Computed values

rev-vdW-DF2 predicts that the band of the symmetric Si-Cl stretch of Cl bonded to Si (mixed with the skeletal bend at Si bonded to C, two Cl and O; one mode per cell) at the reacting site after the step O-H* + Si(nPr)Cl3 → O-Si(nPr)Cl2* + HCl on (101) surface of α-cristobalite SiO$_2$ with 4.9 Q³ silanols/nm² (1.6 nm² supercell) (remark: such values missed their lab check in r2SCAN+rVV10; the product may have lower forms) has a harmonic wavenumber of 483 cm-1.

r2SCAN+rVV10 predicts that the band of the bend of GeH bonded to three Si (2 modes per cell) at the reacting site after the step Cl* + H* → HCl(g) (with one atom from each of two neighbouring top atoms that aren't dimerised (SiH-Cl and GeH-H); each site atom also has an outer H) on (001) face of silicon (2×1 structure, rest of the surface covered with H) (2.4 nm² supercell) (remark: the product may have lower forms) has a harmonic wavenumber (intensity-weighted mean) of 569 cm-1 and a harmonic wavenumber with D in place of H of 406 cm-1.

ωB97X-D3(BJ) predicts that gaseous WH3⁻ (quintet, anion of: tungsten trihydride) has a harmonic wavenumber (mode 1 of 6 in ascending order) of 313 cm-1, a harmonic wavenumber (mode 2 of 6 in ascending order) of 349 cm-1, a harmonic wavenumber (mode 3 of 6 in ascending order) of 578 cm-1, a harmonic wavenumber (mode 4 of 6 in ascending order) of 1431 cm-1, a harmonic wavenumber (mode 5 of 6 in ascending order) of 1615 cm-1 and a harmonic wavenumber (mode 6 of 6 in ascending order) of 1706 cm-1.

r2SCAN meta-GGA gives the H–Al complex (H$_\text{i}$–Al$_\text{Y}$) in C-type Y$_2$O$_3$ (charge +1, C1 symmetry, local vibrational mode: the 5th highest of 6, mainly a stretch of O-Al) (remark: its lab check passed, but had no case like this; the structure may be metastable in r2SCAN; may lie within the host's longitudinal optical band) a harmonic wavenumber of 641 cm-1.

rev-vdW-DF2 gives the band of the in-plane vibration of H bonded to three Mo (mixed with the up-and-down vibration of H bonded to three Mo; the lower in wavenumber of 2 such; one mode per cell) at the reacting site before the step Cl* + H* → HCl (earlier: HCl dissociates at a bond to H) on clean Mo(110) surface (1.1 nm² supercell) (remark: such values missed their lab check in r2SCAN+rVV10) a harmonic wavenumber of 790 cm-1.

PBEsol at r2SCAN's lattice gives the H–vacancy complex (H$_\text{i}$–V$_\text{Zr}$) in monoclinic ordered Hf$_{0.5}$Zr$_{0.5}$O$_2$ in Pc, #7 (polar orthorhombic phase, Hf and Zr in alternate (001) planes, charge -3, C1 symmetry, local vibrational mode: the 2nd highest of 2, a bend or wag of H across its bond to O) a harmonic wavenumber of 815 cm-1.

rev-vdW-DF2 predicts that the band of the antisymmetric C-H stretch of CH3 bonded to N (the higher in wavenumber of 2 such; one mode per cell) at the reacting site after the step N-H* + Hf(NEtMe)4 → N-Hf(NEtMe)3* + HNEtMe on β-Si3N4(0001) with 6.0 NH2 and 6.0 NH per nm² (1.5 nm² cell) (remark: such values missed their lab check in r2SCAN+rVV10; the product may have lower forms) has a harmonic wavenumber of 2977 cm-1.

HSE06 at r2SCAN's lattice gives the H–Mn complex (H$_\text{i}$–Mn$_\text{Ga}$) in wurtzite GaN in P6$_3$mc, #186 (charge 0, C3v symmetry, local vibrational mode: the 2nd highest of 3, a bend or wag of H across its bond to N, 2-fold degenerate) (remark: may lie within the host's longitudinal optical band) a harmonic wavenumber of 762 cm-1.